{"formula": "Ti3Pt", "sg": "P63/mmc", "xc": "DFT-HSE06", "energy of formation [eV per atom]": -0.54}
{"formula": "ZnAgIn", "sg": "P4/nmm", "xc": "PET-OMat-S (machine-learned potential)", "energy of formation [eV per atom]": 0.01}
{"formula": "K₂Pt₃Se₄", "sg": "Fmmm", "xc": "DFT-PBEsol", "energy of formation [eV per atom]": -0.63}
{"formula": "Mo₃GaC₂", "sg": "P6₃/mmc", "xc": "r²SCAN+SOC", "energy of formation [eV per atom]": -0.06}
{"formula": "ZnAu₃", "sg": "Pm-3m", "xc": "RPA@r²SCAN", "energy of formation [eV per atom]": -0.17}
{"formula": "LiKSO₄", "sg": "I-4", "xc": "DFT (LDA)", "remark": "doubtful: it includes the strain energy of another functional's geometry", "energy of formation [eV per atom]": -2.21}
{"formula": "KLi₂Sb", "sg": "Pmmn", "xc": "PBEsol+D3", "energy of formation [eV per atom]": -0.60}
{"formula": "ZrTiPdPtSi₂", "sg": "I2₁2₁2₁", "xc": "r²SCAN+D3(BJ)", "energy of formation [eV per atom]": -0.92}
{"formula": "CaScCu2Ge2", "sg": "P-3m1", "xc": "LAK", "energy of formation [eV per atom]": -0.53}
{"formula": "Sr₃MoO₆", "sg": "C2/m", "xc": "DFT-PBEsol", "energy of formation [eV per atom]": -2.72}
{"formula": "SrCa₂Zn₃", "sg": "P4/mmm", "xc": "DFT-PBEsol", "energy of formation [eV per atom]": -0.18}
{"formula": "Ba₃Sc₂ZrSO₈", "sg": "C2/m", "xc": "MACE-MPA-0 (machine-learned potential)", "energy of formation [eV per atom]": -2.97}
{"formula": "V4Co4Si3Ge", "sg": "P-43m", "xc": "DFT (LDA)", "energy of formation [eV per atom]": -0.61}
{"formula": "Hf₂TaC₂", "sg": "R-3m", "xc": "DFT-PBEsol", "energy of formation [eV per atom]": -0.78}
{"formula": "CdSnTe₂", "sg": "R-3m", "xc": "WC", "remark": "doubtful: it includes the strain energy of another functional's geometry", "energy of formation [eV per atom]": -0.27}
{"formula": "In₇P₂As₂Sb₃", "sg": "R3m", "xc": "rSCAN", "remark": "doubtful: it includes the strain energy of another functional's geometry", "energy of formation [eV per atom]": -0.27}
{"formula": "Cs₃H₂F", "sg": "P-3m1", "xc": "r²SCAN+D3(BJ)+SOC", "energy of formation [eV per atom]": -1.16}
{"formula": "KrCl₂", "sg": "P4₂/mnm", "xc": "vdW-DF3-opt2", "energy of formation [eV per atom]": -0.08}
{"formula": "Al2Ga2GeAs2Se", "sg": "C2", "xc": "r²SCAN+D3(BJ)-ATM+SOC", "remark": "doubtful: it includes the strain energy of another functional's geometry", "energy of formation [eV per atom]": -0.45}
{"formula": "B2NP", "sg": "Pmc21", "xc": "DFT-r2SCAN", "energy of formation [eV per atom]": -0.43}
{"formula": "AuAg2Zn", "sg": "P4/mmm", "xc": "r²SCAN+SOC", "energy of formation [eV per atom]": -0.09}
{"formula": "TaNb3Ni4Ga4", "sg": "P-43m", "xc": "rSCAN", "remark": "doubtful: it includes the strain energy of another functional's geometry", "energy of formation [eV per atom]": -0.42}
{"formula": "SbB₃N₄", "sg": "P-4m2", "xc": "PET-OMat-S (machine-learned potential)", "energy of formation [eV per atom]": -0.40}
{"formula": "TiNbAl₄", "sg": "F-43m", "xc": "DFT-r2SCAN", "energy of formation [eV per atom]": -0.38}
{"formula": "GaAl₂P₂As", "sg": "P3m1", "xc": "rSCAN", "remark": "doubtful: it includes the strain energy of another functional's geometry", "energy of formation [eV per atom]": -0.64}
{"formula": "BaSrZnCd₃Al₂Si₂", "sg": "P1", "xc": "mBEEF", "remark": "doubtful: it includes the strain energy of another functional's geometry", "energy of formation [eV per atom]": -0.26}
{"formula": "In₃PAs₂", "sg": "P3m1", "xc": "SCAN", "remark": "doubtful: it includes the strain energy of another functional's geometry", "energy of formation [eV per atom]": -0.32}
{"formula": "LaRu2In2B", "sg": "P4/mmm", "xc": "BEEF-vdW", "energy of formation [eV per atom]": -0.33}
{"formula": "BeCd3Te3Se", "sg": "R3m", "xc": "DFT (LDA)", "remark": "doubtful: it includes the strain energy of another functional's geometry", "energy of formation [eV per atom]": -0.36}
{"formula": "Mg₆Rh₂Pd", "sg": "P-3m1", "xc": "DFT-r2SCAN", "energy of formation [eV per atom]": -0.44}
{"formula": "ZrV₂C", "sg": "P6₃/mmc", "xc": "DFT-HSE06", "energy of formation [eV per atom]": -0.29}
{"formula": "BaLiSn", "sg": "P63/mmc", "xc": "DFT (LDA)", "energy of formation [eV per atom]": -0.49}